Calculated properties

Formula & Space group & Functional & Density of states within about 0.4 eV of the Fermi level [states/eV per atom] \\
\hline
Sr$_2$Rh$_3$Sn & R$\bar{3}$m, no. 166 & r2SCAN meta-GGA & 0.575 \\